Calculated properties

formula & system & theory & remark & ferroelectric switching barrier [meV per formula unit] \\
\hline
wurtzite GaN in which Mg replaces 12.5% of the cations and 4.17% of the N sites are left vacant for charge compensation & σ = 0, Ga$_{42}$Mg$_6$N$_{46}$ SQS (one configuration), lowest path found for P reversal of 48 f.u., no constraint on the path & DFT (PBEsol) & not checked against measurements & 88.7 \\